DFT results

r²SCAN run on YScCu2As4 [P4mm] finished: lightness (L*) = 74, a* = 2, b* = 2, CIELAB chroma = 3
r2SCAN+U run on cubic perovskite strontium nickelate finished: net magnetic moment μ = 0.0 Bohr magnetons per atom
r2SCAN+rVV10 run on C20H12N2O8 [P-1] finished: 2p-projected electron count per N site in the occupied bands = 2.9, VBM-referenced center of mass of the occupied N 2p partial DOS = -7.00 eV
r²SCAN run on Y8PtSe4S3 [R-3m] finished: DOS-weighted average of E − EF over occupied S 3p states = -5.43 eV